With PET-OMat-S (machine-learned potential), we obtain for intermetallic BaSrPdAl (R3m) an elastic stiffness c11 of 22.50 GPa, an elastic stiffness c12 of 7.57 GPa, an elastic stiffness c13 of -8.73 GPa, an elastic stiffness c33 of -8.09 GPa and an elastic stiffness c44 of -0.51 GPa.
With PET-OMat-S (machine-learned potential), we obtain for In₂HfN₃ (indium hafnium nitride) (P3̄m1) an elastic stiffness c11 of 250.7 GPa, an elastic stiffness c12 of 80.66 GPa, an elastic stiffness c13 of 54.24 GPa, an elastic stiffness c33 of 228.4 GPa and an elastic stiffness c44 of -8.50 GPa.
With PBEsol, we obtain for intermetallic WAgGa₂ (P4/mmm) (remark: doubtful: the cell is unstable against strain in DFT) an elastic stiffness c11 of 230.8 GPa, an elastic stiffness c12 of 81.03 GPa, an elastic stiffness c13 of 140.2 GPa, an elastic stiffness c33 of 263.9 GPa and an elastic stiffness c44 of 61.20 GPa.
With HSEsol, we obtain for LaCu2Sn3 (P6/mmm) an elastic stiffness c11 of 103.3 GPa, an elastic stiffness c12 of 65.82 GPa, an elastic stiffness c13 of 45.37 GPa, an elastic stiffness c33 of 156.0 GPa and an elastic stiffness c44 of -1.03 GPa.
With PET-OMat-S (machine-learned potential), we obtain for SrAgZn₂Si₂ (strontium silver zinc silicide) (P3̄m1) (remark: doubtful: the cell is unstable against strain in DFT) an elastic stiffness c11 of 117.1 GPa, an elastic stiffness c12 of 58.57 GPa, an elastic stiffness c13 of 33.42 GPa, an elastic stiffness c33 of 74.94 GPa and an elastic stiffness c44 of -4.59 GPa.
With PBEsol, we obtain for K₂PbCl₆ (potassium lead chloride) (P3̄m1) an elastic stiffness c11 of 28.49 GPa, an elastic stiffness c12 of 10.54 GPa, an elastic stiffness c13 of 1.63 GPa, an elastic stiffness c33 of 8.22 GPa and an elastic stiffness c44 of -4.41 GPa.
With PET-OMat-S (machine-learned potential), we obtain for intermetallic Lu₂AgSn (Fm3̄m) an elastic stiffness c11 of 65.51 GPa, an elastic stiffness c12 of 68.47 GPa and an elastic stiffness c44 of 39.67 GPa.
With HISS, we obtain for Zr₃InN (zirconium indium nitride) (Pm3̄m) an elastic stiffness c11 of 11.90 GPa, an elastic stiffness c12 of 227.1 GPa and an elastic stiffness c44 of -7.27 GPa.
Calculations on YAuTe₂ (yttrium gold telluride) (R3̄m) with LDA yield an elastic stiffness c11 of 43.97 GPa, an elastic stiffness c12 of 26.05 GPa, an elastic stiffness c13 of 47.97 GPa, an elastic stiffness c33 of 180.5 GPa and an elastic stiffness c44 of -6.37 GPa.
With r2SCAN, we obtain for Ba2LaBiO6 (R-3) (remark: doubtful: the cell is unstable against strain in DFT) an elastic stiffness c11 of 166.5 GPa, an elastic stiffness c12 of 114.5 GPa, an elastic stiffness c13 of 78.61 GPa, an elastic stiffness c33 of 161.2 GPa and an elastic stiffness c44 of 12.63 GPa.
With rVV10, we obtain for Cu2ThBr6 (P-31m) (remark: doubtful: the cell is unstable against strain in DFT) an elastic stiffness c11 of 25.69 GPa, an elastic stiffness c12 of 40.88 GPa, an elastic stiffness c13 of 13.23 GPa, an elastic stiffness c33 of 31.09 GPa and an elastic stiffness c44 of 5.30 GPa.
Calculations on intermetallic RuRh₂In (Fm3̄m) with PBEsol (remark: doubtful: the cell is unstable against strain in DFT) yield an elastic stiffness c11 of 135.0 GPa, an elastic stiffness c12 of 239.5 GPa and an elastic stiffness c44 of 90.72 GPa.
With PET-OMAD-S (machine-learned potential), we obtain for Cd₃SnTe₄ (cadmium tin telluride) (I4̄2m) (remark: doubtful: the cell is unstable against strain in DFT) an elastic stiffness c11 of 42.41 GPa, an elastic stiffness c12 of 35.52 GPa, an elastic stiffness c13 of 33.82 GPa, an elastic stiffness c33 of 41.10 GPa and an elastic stiffness c44 of -29.06 GPa.
With PET-OMat-S (machine-learned potential), we obtain for intermetallic ScPt₂Sn (P4/mmm) an elastic stiffness c11 of 172.7 GPa, an elastic stiffness c12 of 94.43 GPa, an elastic stiffness c13 of 121.8 GPa, an elastic stiffness c33 of 171.6 GPa and an elastic stiffness c44 of 35.21 GPa.
With MACE-MPA-0 (machine-learned potential), we obtain for intermetallic W₂Pt (I4/mcm) an elastic stiffness c11 of 297.3 GPa, an elastic stiffness c12 of 338.5 GPa, an elastic stiffness c13 of 170.6 GPa, an elastic stiffness c33 of 473.0 GPa and an elastic stiffness c44 of 63.24 GPa.
With PET-OMAD-S (machine-learned potential), we obtain for AgO (silver oxide) (P4₂/mmc) an elastic stiffness c11 of 131.7 GPa, an elastic stiffness c12 of 81.53 GPa, an elastic stiffness c13 of 120.5 GPa, an elastic stiffness c33 of 221.3 GPa and an elastic stiffness c44 of 1.33 GPa.
Calculations on SrMgSi (strontium magnesium silicide) (P4₂/mmc) with PET-OMat-S (machine-learned potential) yield an elastic stiffness c11 of 66.32 GPa, an elastic stiffness c12 of 30.69 GPa, an elastic stiffness c13 of 13.01 GPa, an elastic stiffness c33 of 70.94 GPa and an elastic stiffness c44 of -8.55 GPa.
With PET-MAD-S 1.6 (machine-learned potential), we obtain for intermetallic LaAlGa₂ (P3̄m1) (remark: doubtful: the cell is unstable against strain in DFT) an elastic stiffness c11 of 118.6 GPa, an elastic stiffness c12 of 34.54 GPa, an elastic stiffness c13 of 46.82 GPa, an elastic stiffness c33 of 116.3 GPa and an elastic stiffness c44 of -426.8 GPa.
Calculations on PtLiZn (I4mm) with PET-OMat-S (machine-learned potential) (remark: doubtful: the cell is unstable against strain in DFT) yield an elastic stiffness c11 of 22.00 GPa, an elastic stiffness c12 of 136.8 GPa, an elastic stiffness c13 of 84.94 GPa, an elastic stiffness c33 of 139.2 GPa and an elastic stiffness c44 of 56.46 GPa.
With SevenNet-0 (machine-learned potential), we obtain for CdTlAs₃O₆ (R3) an elastic stiffness c11 of 13.07 GPa, an elastic stiffness c12 of 13.38 GPa, an elastic stiffness c13 of 6.41 GPa, an elastic stiffness c33 of 35.97 GPa and an elastic stiffness c44 of -0.87 GPa.
With PBEsol, we obtain for Ti₆Sn₂O (titanium tin oxide) (Fm3̄m) (remark: doubtful: the cell is unstable against strain in DFT) an elastic stiffness c11 of 111.3 GPa, an elastic stiffness c12 of 158.1 GPa and an elastic stiffness c44 of 65.78 GPa.
With MACE-MPA-0 (machine-learned potential), we obtain for Hf₄V₂CN (P3̄m1) an elastic stiffness c11 of 211.8 GPa, an elastic stiffness c12 of 126.0 GPa, an elastic stiffness c13 of 75.07 GPa, an elastic stiffness c33 of 194.9 GPa and an elastic stiffness c44 of -30.28 GPa.
With PET-OMAD-S (machine-learned potential), we obtain for LaPt2As2 (I4/mmm) an elastic stiffness c11 of 137.9 GPa, an elastic stiffness c12 of 139.0 GPa, an elastic stiffness c13 of 95.33 GPa, an elastic stiffness c33 of 177.3 GPa and an elastic stiffness c44 of 11.15 GPa.
Calculations on Li2GaF5 (P4/mmm) with PBEsol (remark: doubtful: the cell is unstable against strain in DFT) yield an elastic stiffness c11 of 64.44 GPa, an elastic stiffness c12 of 5.45 GPa, an elastic stiffness c13 of 5.58 GPa, an elastic stiffness c33 of 156.7 GPa and an elastic stiffness c44 of -89.73 GPa.
Calculations on PbHg₂MgTe₄ (lead mercury magnesium telluride) (I4̄) with MACE-MPA-0 (machine-learned potential) yield an elastic stiffness c11 of 38.46 GPa, an elastic stiffness c12 of 30.52 GPa, an elastic stiffness c13 of 30.51 GPa, an elastic stiffness c33 of 39.18 GPa and an elastic stiffness c44 of -2.06 GPa.
With PET-OMAD-S+D3(BJ) (machine-learned potential), we obtain for ordered Na₀.₅Li₀.₅InTe₂ (I4̄) an elastic stiffness c11 of 34.34 GPa, an elastic stiffness c12 of 24.97 GPa, an elastic stiffness c13 of 25.04 GPa, an elastic stiffness c33 of 29.84 GPa and an elastic stiffness c44 of -1.31 GPa.
With SevenNet-0+D3(BJ) (machine-learned potential), we obtain for LiZrRuAs (lithium zirconium ruthenium arsenide) (F4̄3m) an elastic stiffness c11 of 103.8 GPa, an elastic stiffness c12 of 133.6 GPa and an elastic stiffness c44 of -45.20 GPa.
With rVV10, we obtain for YMgNS (R3̄m) (remark: doubtful: the cell is unstable against strain in DFT) an elastic stiffness c11 of 69.50 GPa, an elastic stiffness c12 of 92.75 GPa, an elastic stiffness c13 of 20.96 GPa, an elastic stiffness c33 of 57.76 GPa and an elastic stiffness c44 of 4.34 GPa.
Calculations on Zn₂ZrN₂ (zinc zirconium nitride) (P3̄m1) with PBEsol (remark: doubtful: the cell is unstable against strain in DFT) yield an elastic stiffness c11 of 302.0 GPa, an elastic stiffness c12 of 96.24 GPa, an elastic stiffness c13 of 58.90 GPa, an elastic stiffness c33 of 253.7 GPa and an elastic stiffness c44 of -109.3 GPa.
Calculations on CsCl₃ (cesium chloride) (R3̄m) with PBEsol yield an elastic stiffness c11 of 10.30 GPa, an elastic stiffness c12 of 8.34 GPa, an elastic stiffness c13 of 6.50 GPa, an elastic stiffness c33 of 9.85 GPa and an elastic stiffness c44 of -0.49 GPa.
With PET-OMat-S (machine-learned potential), we obtain for ordered GeS₀.₂₅Se₀.₂₅Te₀.₅ (R3m) (remark: doubtful: the cell is unstable against strain in DFT) an elastic stiffness c11 of 27.47 GPa, an elastic stiffness c12 of 65.90 GPa, an elastic stiffness c13 of 6.84 GPa, an elastic stiffness c33 of 20.17 GPa and an elastic stiffness c44 of 0.80 GPa.
Calculations on ZrMo₃Ge₂ (zirconium molybdenum germanide) (I4mm) with PBEsol (remark: doubtful: the cell is unstable against strain in DFT) yield an elastic stiffness c11 of 111.7 GPa, an elastic stiffness c12 of 143.7 GPa, an elastic stiffness c13 of 168.5 GPa, an elastic stiffness c33 of 309.8 GPa and an elastic stiffness c44 of 40.06 GPa.